First-principles data

MgZnO$_{2}$ [Pmc2$_{1}$, #26], tantalum replacing magnesium ($\mathrm{Ta_{Mg}}$), an ordered alloy; DD-RSH-CAM; FWHM at 300 K of the luminescence from hole capture by a centre of charge +2: 0.83 eV